PET-MAD-S 1.6 (machine-learned potential) run on beta-Sn₃N₄ [P6₃/m, hexagonal] (remark: without LO-TO splitting) finished: maximum zone-center phonon frequency (no LO-TO splitting) = 755 cm^-1
DFT-PBEsol run on IrCuAl4 [P4/mmm] finished: DOS near EF (about ±0.2 eV) = 0.418 states/eV per atom
HSE06@PBE run on Ga₆AsN₅ [P31m, trigonal] finished: calculated Eg^dir = 1.793 eV
DFT (LDA) run on InB₄N₄P [R3m, rhombohedral] finished: formation energy = -0.67 eV/atom